First-principles data

crystal; system; method; remark; Zr 3d5/2 core-level shift with respect to the substrate line [eV]
hydroxylated monoclinic ZrO2(-111), with 4.5 bridging OH per nm²; "surface Zr atom (bonded to 6 O, and to O of the adsorbate; 1.6 Å below the adsorbate-free surface's top heavy atom; one of 2 alike) beside intact adsorbed hexafluoroacetylacetone (enol), coverage 0.75 per nm²"; HSE06 ΔSCF on r²SCAN+rVV10 geometries; "its lab check passed, but had no case like this; at best metastable, as a reacted form is lower; a bond of the surface opens; less sure for a transition metal in a compound"; -0.20